First-principles data

Zr2MnIr2CuAl2 [Fmm2, no. 42] was studied in MACE-MPA-0 (machine-learned potential), where its mean atomic volume equals 15.5 Å3/atom. SiH8 [I-4m2, no. 119] (at 0.5 GPa) was studied in vdW-DF-C09, where its lowest zone-center optical phonon frequency (negative if imaginary) equals 27.55 cm^-1.